Calculated properties

Calculations on the copper indium chromium selenide CuInCr₂Se₆ (R3) with LAK yield a magnetic moment per atom of 0.43 μB per atom.
With PET-OMAD-S (machine-learned potential), we obtain for the niobium tungsten molybdenum silicide Nb₂WMoSi₈ (Cmm2) a V/N of 13.9 Å³/atom.
Calculations on the molybdenum vanadium phosphide MoV₄P₅ (R3̄m) (P = 8 GPa) with PBE yield an average DOS within approximately ±0.2 eV of the Fermi level of 0.956 states/eV per atom.
With PBEsol, we obtain for ordered Sn₀.₅Ge₀.₅O₂ (P4̄2₁m) an a-axis length of 4.598 Å, a lattice parameter c of 6.109 Å, a mass density of 6.566 g cm⁻³ and a mean nearest-neighbour distance of 1.926 Å.
Calculations on ordered Sn₁.₅Si₀.₅C (P3m1) (P = 0.5 GPa) with PBEsol yield an average DOS within approximately ±0.2 eV of the Fermi level of 0.295 states/eV per atom.
With LDA, we obtain for TiMoSi4 (F222) a V/N of 13.3 Å³/atom.
With PBE, we obtain for CsKSnCl6 (F-43m) (-1.6% uniaxial strain along [001]) a conduction-band effective mass of 0.60 m_0.
With PBE, we obtain for ordered Mg₀.₆Zn₀.₄O (C2/m) (biaxially strained by +1.6% in the (001) plane) (remark: doubtful) a hole conductivity effective mass (directional harmonic mean) of 1.006 m_0.
Calculations on the niobium zirconium oxide NbZrO₄ (P4̄m2) with PBEsol yield a formation energy from the elements of -2.95 eV atom⁻¹.
With PBEsol, we obtain for β-BiF₃ a theoretical band gap of 4.99 eV.
Calculations on the sodium magnesium cobalt fluoride Na₂MgCoF₇ (Imma) with r2SCAN yield a maximum local spin moment of 3.250 Bohr magnetons.
Calculations on RbPbI₂Br (P4/mmm) (P = 2 GPa) with PBE yield a V/N of 44.3 Å³/atom.